DFT results

Q: What does r²SCAN give for LiBaZr₂F₁₁ (C2/m)?
A: The computed bandgap is 6.9 eV.